DFT results

At the r²SCAN+rVV10 level, monoclinic Na2LiGaI4 (P2/m) shows an electron mass (along b) of 0.31 m_e, an electron mass (along c) of 0.40 m_e and an electron mass (normal to the bc plane) of 1.9 m_e. According to r²SCAN, triclinic Li2PuMo2O10 (P-1) has an electron mass (at 2° from b) of 10 m_e and an electron mass (at 21° from c) of 35 m_e.